With r2SCAN, we obtain for NaCdInI4 (Pnma, #62) a magnetic moment of 0.00 μB/atom.
Calculations on Mn3ZnGa4 (P4/mmm, #123) with r2SCAN yield a magnetic moment of 0.00 μB/atom.
Calculations on Ba4Cu7Sc2AlO6 (I4/mmm, #139) with r2SCAN yield a magnetic moment of 0.00 μB/atom.
Calculations on SrRh3O6 (P2_1/m, #11) with r2SCAN (remark: the magnetic order is undecided) yield a magnetic moment of 0.00 μB/atom.
With r2SCAN, we obtain for KSrPO4 (Pnma, #62) a magnetic moment of 0.00 μB/atom.
Calculations on ThRu2Ga2 (Fddd) with r2SCAN yield a magnetic moment of 0.00 μB/atom.
Calculations on OsPt3Sb3As3Te2 (P21) with r2SCAN+rVV10 yield a magnetic moment of 0.00 μB/atom.
Calculations on TaRu (P2/m, #10) with r2SCAN yield a magnetic moment of 0.00 μB/atom.
Calculations on Ag15CuB16O32 (P1, #1) with r2SCANh yield a magnetic moment of 0.00 μB/atom.
Calculations on Sr2MgOsSi2 (P4/nmm, #129) with PBEsol yield a magnetic moment of 0.00 μB/atom.
Calculations on Cd2Sn2As3P (C2, #5) with r2SCAN+rVV10 yield a magnetic moment of 0.00 μB/atom.
Calculations on Si16C15O (Pm, #6) with r2SCANh yield a magnetic moment of 0.00 μB/atom.
Calculations on CaCoSi2 (Cmcm, #63) with r2SCAN yield a magnetic moment of 0.00 μB/atom.
Calculations on Ba2Ge3Si (R32) with r2SCAN+rVV10 yield a magnetic moment of 0.00 μB/atom.
Calculations on Bi3O4I (Pna2_1, #33) with r2SCAN+rVV10 yield a magnetic moment of 0.00 μB/atom.
With HSE06, we obtain for BiMg2InO6 (R3, #146) a magnetic moment of 0.00 μB/atom.